Calculated properties

Q: What does PBEsol on r2SCAN geometries give for solute Ge atoms in cubic TiC in Fm-3m (element-rich limits at μi = μi(pure element) or where a vacancy formation energy reaches zero, other compounds neglected) (remark: not checked against measurements)?
A: The equilibrium activation energy of diffusion as an interstitial, from its most stable site (Ti-rich) is 7.18 eV and the equilibrium activation energy of diffusion as an interstitial, from its most stable site (C-rich) is 6.51 eV.